| Crystal | Symmetry | Case | Functional | Remark | IP [eV] | measured |
|---|---|---|---|---|---|---|
| orthorhombic magnesium chromate (MgCrO4) | Cmcm, orthorhombic | (1 1 2) surface, O termination above O, O and CrO, from the bulk band edges | DFT-r2SCAN | - | 8.39 | - |
| cubic Au3 Bi4 Nd3 (1 0 0) | I-43d, cubic | NdAu termination above 2 Bi, from the bulk band edges | DFT-HSE06 | 4f levels left out | 4.25 | - |
| VO(AsO4) | Pnma | (100) surface, ending in O over O2As, from the bulk band edges | DFT-r2SCAN | - | 9.16 | - |
| Pd(SeO3)2 | P21/c | (001) surface, ending in O over Se, from the bulk band edges | DFT-r2SCAN | - | 7.11 | - |
| hexagonal As1 B1 Ba3 O3 (11-24) | P6_3/mmc, hexagonal | BaO termination above BaBOAs, from the bulk band edges | DFT-r2SCAN | - | 2.70 | - |
| SiO2 | Cc | (110) surface, ending in O over SiO, from the bulk band edges | DFT-r2SCAN | - | 9.92 | SiO2 (amorphous): ionisation energy 9.4 eV |
| tetragonal Al1 Cu2 Ga1 Te4 (1 0 1) | I-4, tetragonal | Cu termination above Te, Cu, Te and Al, from the bulk band edges | DFT-HSE06 | - | 5.25 | - |
| wurtzite beryllium telluride (10-10) | - | BeTe termination above BeTe, from the bulk band edges | DFT-HSE06 | - | 5.57 | - |